Calculated properties

* free-standing θ-Al2O3(001) slab (C2/m) with 7 cation layers, indexed on a 11.8 × 2.9 × 5.6 Å cell, bare: r²SCAN+rVV10 (remark: not checked against measurements) mean cation Bader charge Q_B in cation layer 1 from the higher-vacuum-level side 2.49 e, mean cation Bader charge Q_B in cation layer 2 from the higher-vacuum-level side 2.50 e, mean cation Bader charge Q_B in cation layer 3 from the higher-vacuum-level side 2.50 e, mean cation Bader charge Q_B in cation layer 4 from the higher-vacuum-level side 2.50 e, mean cation Bader charge Q_B in cation layer 5 from the higher-vacuum-level side 2.50 e, mean cation Bader charge Q_B in cation layer 6 from the higher-vacuum-level side 2.50 e
* fcc copper, vacancy-assisted diffusion of substitutional palladium on copper sites, path: the lowest for long-range travel: PBEsol (remark: a rival form or path lies close; this method missed its lab check) migration barrier at a hydrostatic volumetric strain of -1.5% 0.993 eV, migration barrier at a hydrostatic volumetric strain of +1.5% 0.964 eV, activation energy for migration in the most favorable orientation, (111) biaxial strain of -2% 0.959 eV, activation energy for migration in the most favorable orientation, (111) biaxial strain of +2% 0.887 eV, lowest migration barrier over all orientations with uniaxial stress along [100] giving -1% strain 0.949 eV, lowest migration barrier over all orientations with uniaxial stress along [100] giving +1% strain 0.919 eV
* diffusion of the Mo self-interstitial along the (211) twin boundary in C11b MoSi2: PBEsol (remark: not checked against measurements; the defect's lowest form includes an antisite, and might come apart; may depend on the cell's width) E_m along [1-20] 2.40 eV, E_m along [21-5] 2.40 eV, lowest-direction migration energy relative to bulk 1.17 eV, migration barrier in the easiest direction minus the bulk's, plus the segregation energy -4.09 eV
* a-HfO2 (6.7 OH/nm²), reaction O-H* + HfCp2Me2 → O-Hf(C5H5)Me2* + CpH (HfCp2Me2 = bis(cyclopentadienyl)dimethylhafnium) at a full inhibitor layer of acetic acid (bound by AcOH + OH* → C2H3O2* + H2O; 6.7 per nm²), less one molecule per cell,, 1.19 nm² cell, gas at 10 Pa: transition-state theory on optB88-vdW//r²SCAN+rVV10 (remark: not checked against measurements; a surface atom is drawn up, over an unknown barrier; from a constrained structure, not a true saddle; one patch of a glass that a learned potential made; with estimated vibrations) log10 of the first-order rate constant for reaction of the adsorbed species, in s⁻¹, at 250 °C -11.9
* rutile magnesium fluoride in P42/mnm, sulfur on the fluorine site (S(F)): HSE06 (remark: the carriers may be the host's own; a charge may not be stable; the host's gap may be too narrow; not checked against measurements) (+4/+3) charge transition level above the VBM 0.69 eV, (+4/+3) charge transition level below the CBM 8.77 eV
* gas-phase CaF homolysis to Ca and F: B2GP-PLYP-D3(BJ)//ωB97X-D3(BJ) (remark: not checked against measurements) bond strength (BDE, 0 K) 5.40 eV
* a-In–Ga–Zn–O with cation ratio In:Ga:Zn = 1:4:1, O atom (bonded to 1 In, 1 Ga and 1 Zn; 3.08 Å from the defect) at interstitial H (charge +1; as a hydroxyl; nearest metals In at 2.5 Å, In at 2.7 Å, Ga at 3.0 Å, In at 3.2 Å and In at 3.3 Å): r2SCAN (remark: not checked against measurements; a learned potential made the glass; without the cell's charged background, about 0.2 eV higher per unit of positive charge; with the core hole its sign may differ) O 1s BE shift (initial state only) vs. mean O BE of the defect-free film -0.17 eV, initial-state contribution to the O 1s binding energy shift, referenced to the same atom with no defect present 0.14 eV
* cyclo[C(CCO)CCHCHCH](ads) on Rh(211): rev-vdW-DF2 Bader net charge Q_ads -0.80 e, ΔΦ (after minus before adsorption) at one adsorbate per 1.07 nm² -0.22 eV, maximum harmonic vibrational wavenumber of the adsorbate 3090 1/cm
* molybdenum mononitride in Pnma, silicon diffusion via vacancies, on Mo's site, paired with a vacancy of Mo, axes b < c < a: PBEsol on r²SCAN geometries (remark: not checked against measurements; the perfect host can distort, which makes this less sure; a structure wasn't relaxed in its final electronic state; may not be converged with the cell's size) solute–vacancy binding energy (positive = attractive) 1.00 eV
* silanol-terminated SiO2 (α-cristobalite, (101) face) with 4.9 single ≡Si–OH sites per nm², C atom (in C6H17HfN2O; bonded to 3 H and C; one of 2 alike) of the adsorbed product of the step O-Hf(NEtMe)3* + H2O → O-Hf(NEtMe)2(OH)* + HNEtMe (earlier: Hf(NEtMe)4 binds at O-H and loses NEtMe as HNEtMe), coverage 0.61 per nm²: HSE06 ΔSCF on r²SCAN+rVV10 geometries (remark: its lab check passed, but had no case like this; the product may have lower forms) C 1s binding energy (referenced to the vacuum level of the adsorbate-free surface, calibrated to one measured line) 289.70 eV
* bixbyite indium sesquioxide in Ia-3, zirconium on the indium site (Zr(In)), on the 24d site with 6 O neighbours at a mean 2.19 Å: DD-RSH-CAM d_NN(Zr–O) at q = +1 2.06 Å, Zr dopant offset from the lattice site at q = +1 0.00 Å
* cubic calcium fluoride, oxygen on the fluorine site (O(F)): r2SCAN Bader charge of the O atom in charge state +2 -0.03 e, Bader charge of the O atom in charge state +1 -0.25 e, Bader charge of the O atom in charge state 0 -0.83 e, Bader charge of the O atom in charge state -1 -1.46 e
* Ru(0001) with a quarter monolayer of atomic oxygen adsorbed at hcp hollows in a (2×2) arrangement, Cl atom (in ClHSi; bonded to Si, and to Ru of the surface) of reacted SiH3Cl (split into ClHSi (on O and Ru) and 2 × H (on Ru)), coverage 0.99 per nm²: r²SCAN ΔSCF on r²SCAN+rVV10 geometries (remark: not checked against measurements; other products may be lower) Cl 2p3/2 XPS chemical shift referenced to Cl bonded to Si in the free SiH3Cl molecule after addition of the adsorbate-free surface's work function -2.11 eV, Cl 2p3/2 XPS shift due to initial-state effects, relative to Si-bound Cl in SiH3Cl vapor, after adding the work function of the surface without adsorbate 0.96 eV, Cl 2p3/2 final-state shift (screening part only) vs. Si-bonded Cl in SiH3Cl(g), after adding the adsorbate-free surface work function -3.07 eV
* initially bare W(110), after adsorbing 14.2 H per nm², 0.85 nm² cell: r²SCAN+rVV10 (remark: this method missed its lab check on level shifts) Φ 4.41 eV, change in surface work function compared with the surface before modification -0.53 eV
* gas-phase ion-pair formation e⁻ + SnH(NMe2) → Sn(NMe2)⁺ + H⁻ + e⁻: B2GP-PLYP-D3(BJ)//ωB97X-D3(BJ) (remark: not checked against measurements) minimum energy thermochemically required for the reaction at 0 K 8.36 eV
* Zr_Si in CoSi2(111) (Si termination, depth 4.5 Å): rev-vdW-DF2 Δz of Zr from the topmost clean-surface atoms (positive outward) -4.35 Å, Zr displacement from the ideal lattice site 0.19 Å, shortest d(Zr–Co) 2.47 Å, shortest d(Zr–Si) 2.75 Å, Zr Bader charge 1.37 e, maximum host-atom displacement Δr_max 0.47 Å
* the bcc Mo(110) / about 15 Å of melt-quenched TiN / bcc Mo(110) junction, the lowest in energy of 3 small samples, listed from the bottom up, close-packed rows parallel: PBEsol + Landauer transport (remark: the same calculation in r2SCAN missed its lab check on sharp joins of pure metals; a learned potential made the glass) specific resistance 4.66 fΩ m², mean electron reflection probability 84.8 %, Landauer–Büttiker conductance per unit area 0.1820 ×10¹⁵ S/m²
* ZnSe in F-43m, Frank partial of vacancy type, Burgers vector 1/3⟨111⟩, line along ⟨110⟩, fault plane (111), lowest core structure found, dipole array with cores 17 Å apart: dielectric-dependent r²SCAN hybrid on r²SCAN geometries (remark: not checked against measurements; a split core, whose energy depends on the cell) total energy per unit length of dislocation line, E_core + E_el + E_SF, Se/Zn core average 0.876 eV/Å
* cyclo[C(CH2CH3)(SiCl)CHCHCHCH] on Ru/Si-terminated RuSi(110) in the CsCl structure type: r²SCAN+rVV10//rev-vdW-DF2 (remark: the same calculation in rev-vdW-DF2 missed its lab check) formation energy referenced to gas-phase CH4, SiH4, HCl and H2 5.22 eV
* amorphous hydrogenated silicon carbonitride (a-SiCN:H) containing 39 at.% hydrogen (Si36N22C28H54 model), reaction Si-N + H2O → Si-OH + H-N of one molecule with one Si-N bond, at one 1.72 Å bond picked as typical, with the attacked Si bonded to 4 N, and the leaving N to 3 Si at angles of 120° and 127° to the bond: r²SCAN+rVV10 (remark: the glass is a bond-switching model; other bonds change too; the attacked bond doesn't fully break) ZPE of the transition state minus that of the free gas and the empty glass 0.01 eV, ΔE_ZPE for the reaction (starting from the free gas and the empty glass) 0.16 eV
* the aqueous cleavage of the Si-F bond of Si(OSiH3)2(OH)-F (a cluster model of fluorinated SiO2) by water, 3 further explicit waters, in pure water, an alternative to the lowest path found, associative path: LC-ωPBE-D3(BJ)/SMD//B3LYP-D4 (remark: this method missed its lab check) activation free energy at 25 °C (largest rise from the reactants or any earlier minimum) 73.4 kJ/mol
* gaseous CoI3, name: cobalt triiodide: ωB97M-V//ωB97X-D3(BJ) (remark: not checked against measurements; unsure, as CCSD(T) disagrees; not a one-electron transition, so may not be a spectrum's first strong band; probably a little low, as the bonds to iodine come out too short) vertical EA 4.35 eV, anion vertical detachment energy 4.82 eV
* isolated neutral Al–Te atom pair, lowest electronic state found, spin-unrestricted: scalar-relativistic r²SCAN total spin squared ⟨S²⟩ at an interatomic distance of 0.5 Å 0.98, total spin squared ⟨S²⟩ at an interatomic distance of 0.6 Å 0.76, total spin squared ⟨S²⟩ at an interatomic distance of 0.7 Å 0.75, total spin squared ⟨S²⟩ at an interatomic distance of 0.8 Å 0.75, total spin squared ⟨S²⟩ at an interatomic distance of 0.9 Å 0.75, total spin squared ⟨S²⟩ at an interatomic distance of 1 Å 0.75
* amorphous InGaZnO4 of low density (5.53 g/cm³), In atom (with a share of the trapped electrons; neighbours O at 2.14, 2.23 and 2.25 Å; nearest metal Zn at 2.67 Å; 2.87 Å from the defect) at an O vacancy holding one H (charge -1; as H on metal; the missing O was bonded to 1 In, 1 Ga and 1 Zn; nearest metals Zn at 1.8 Å, In at 2.4 Å, Ga at 2.8 Å, In at 2.9 Å and Zn at 3.0 Å): r2SCAN (remark: a learned potential made the glass; metals trap two of the electrons, and in HSE06 such forms are almost never as stable as charge +1; includes a lasting rearrangement of the glass) n_s(defect) − n_s(no defect) within the same atom's sphere 0.18